{"compound": "francium molybdenum bromide (Fr2MoBr6)", "space_group": "Fm-3m", "method": "r2SCAN+U+rVV10", "theoretical band gap [eV]": 1.0}
{"compound": "tetragonal zircon BiVO4", "space_group": "I41/amd", "method": "HSE", "theoretical band gap [eV]": 3.7}
{"compound": "Br1 H2 I3 Pr2", "space_group": "P3m1", "method": "HSE", "remark": "4f levels left out", "theoretical band gap [eV]": 3.8}
{"compound": "(H3O)Na3(UO2)2(SeO3)4·H2O", "space_group": "P-1", "method": "HSE", "theoretical band gap [eV]": 3.9}